DFT results

We ran r²SCAN on HSE06 geometries on a Br dopant on an O site (Br_{O}) in cubic diindium trioxide (charge +2, spin 1/2, about C1 symmetry, nucleus: In with 6 O at 2.08 to 2.30 Å, 2.3 Å from the atom with the most spin) and found that its quadrupolar coupling constant C_Q of ¹¹⁵In is 146 MHz and its Voronoi atomic spin population ρ is 0.000 electrons.